First-principles data

| formula | space group | theory | remark | result |
|---|---|---|---|---|
| Ti3Zn2Al2 | Cmmm | DFT (r2SCAN) | metallic, and in good metals electrons carry most of the heat | Pugh's ratio B/G 1.49; longitudinal sound velocity 6.70 km s⁻¹; S-wave velocity V<sub>S</sub> 3.99 km s⁻¹; Debye velocity 4.42 km s⁻¹; T<sub>Debye</sub> 527 K; κ<sub>min</sub> 1.3 W/m-K |
| K2Nb3Cl9 | C2/m | r2SCAN+rVV10 | - | ρ 3.23 g/cm^3 |
| H<sub>6</sub>MgNiRb<sub>2</sub> | P-3m1 | DFT (r2SCAN) | - | ab-plane hole mass 2.3 m0; c-axis hole mass m<sub>h</sub>,c 4.8 m0 |
| Co<sub>3</sub>MnSe<sub>4</sub> | P-43m | DFT (r2SCAN) | - | splitting between the top valence band and the next same-spin band 0.18 eV |
| BaO<sub>2</sub>Rb<sub>2</sub> | P2<sub>1</sub>/c | r2SCAN+rVV10 | - | effective electron mass at 8° to the [10−1] direction 0.43 m0; conduction-band effective mass at 27° from the normal to the (001) plane 0.45 m0; m<sub>e</sub>*[010] 0.46 m0 |
| NaNpP2O7 | C2 | r2SCAN shifted to the HSE06 gap | - | long-wavelength limit of the optical refractive index n<sub>∞</sub> 1.65; high-frequency dielectric constant ε<sub>∞</sub> 2.73; n(589 nm) 1.67; long-wavelength Δn 0.043; refractive-index anisotropy at 589 nm 0.051; Abbe value 42 |
| Cu<sub>2</sub>MgSr<sub>2</sub> | Immm | DFT (r2SCAN) | - | saturation magnetization 0.026 T; degree of spin polarisation at the Fermi energy 11 % |
| Al<sub>7</sub>Pt<sub>4</sub>Y<sub>3</sub> | C2/m | DFT (r2SCAN) | - | number of 4d electrons per yttrium atom in filled states 2.1; yttrium 4d band centre (filled states only, Fermi level at zero) -2.66 eV; number of 5d electrons per platinum atom in filled states 9.0; platinum 5d band centre (filled states only, Fermi level at zero) -4.02 eV; number of 3p electrons per aluminum atom in filled states 2.2; aluminum 3p band centre (filled states only, Fermi level at zero) -3.44 eV |
| CaAg2F12 | P-4m2 | hybrid DFT (HSE06) | - | calculated minimum direct band gap 2.93 eV; calculated band gap including spin-orbit coupling 2.89 eV |
| MgO<sub>6</sub>PdTe | P-31c | DFT (r2SCAN) | - | r2SCAN band gap without spin-orbit coupling 2.08 eV |
| FrBaNbS4 | P21/m | r2SCAN+rVV10 | - | energy spacing of the two uppermost valence bands 0.06 eV |
| ClHIn | I4/mmm | r2SCAN+rVV10 shifted to the HSE06 gap | - | ordinary refractive index at 589 nm 2.21; refractive index for 589 nm light polarised parallel to the c-axis 2.16 |